Computed values

We ran r2SCAN, an upper bound on monoclinic LiAl$_{2}$NbN$_{4}$ in No. 4 and found that its potential well depth ΔE of the polar state is 35.9 meV per atom and its polarisation reversal barrier is 41.7 meV per atom.
When triclinic Cu$_{3}$Cd$_{6}$In$_{3}$Sn$_{2}$S$_{14}$ in No. 1 is calculated with r2SCAN+rVV10, an upper bound, the potential well depth ΔE of the polar state is 6.9 meV per atom and the polarisation reversal barrier is 10.2 meV per atom.